DFT results

orthorhombic CoRhMg2Sb2 [Ibam]
functional: r2SCAN
cell volume per atom: 19 Å^3/atom

(110) tetragonal AlRu2Nb surface [P4/mmm], 6.5 Å slab
functional: LDA
DOS near EF (about ±0.2 eV): 0.800 states/eV per atom

hexagonal Sn3Pd2Y3 [P-62m]
functional: MACE-MPA-0 (machine-learned potential)
lowest optical phonon frequency at Γ (imaginary shown as negative): 74.40 cm^-1

monoclinic CrTi5N6 [C2/m], Hf on the Ti site (HfTi) (site 3 of 3), site fraction 1/15
functional: PBEsol+DMFT
remark: not the ground state
max. long-lived d moment (PM state): 1.493 μB
maximum instantaneous local moment of a d shell: 2.216 μB

monoclinic ordered Ge0.75Si0.25C [Pm], neutral C-site vacancy (VC) (site 1 of 4), 32-atom supercell
functional: optB88-vdW
DOS near EF (about ±0.4 eV): 0.278 states/eV per atom

cubic Sn3SrBa4O12 [Im-3m], neutral Ba-site vacancy (VBa), 40-atom cell, chemical potentials of the pure elements
functional: PBEsol
E_f: 8.9 eV

Cu5NiSn2 [Pmm2]
functional: r2SCAN
ρ: 9.276 g cm⁻³
average nearest-neighbor distance ⟨dNN⟩: 2.604 Å
a: 4.306 Å
b-axis length: 5.356 Å
unit-cell edge length c: 4.764 Å
Cu–neighbour distance averaged over the 12 closest atoms: 2.686 Å

(100) tetragonal Ni2YLa2B2N3 surface [I4/mmm], 3.6 Å slab
functional: r2SCAN
remark: doubtful
DOS near EF (about ±0.2 eV): 0.439 states/eV per atom

CoGa5 [I4/mcm], neutral B interstitial, 24-atom cell, Co-rich
functional: PBEsol
E_f: 1.4 eV

SnPdSe4, neutral Se-site vacancy (VSe) (next to 2 Pd and 1 Sn) in a sheet, 36-atom cell, chemical potentials of the pure elements
functional: r2SCAN+D3(BJ)-ATM+SOC
remark: doubtful: it includes the strain energy of another functional's geometry
E_f: 1.3 eV

CaMnF5 [C2/c]
functional: PBEsol+DMFT
remark: not the ground state
max. long-lived d moment (PM state): 3.918 μB
maximum instantaneous local moment of a d shell: 3.965 μB

tetragonal SnGa4Sb2Se [I-42m]
functional: r2SCAN
a: 6.068 Å
unit-cell edge length c: 12.12 Å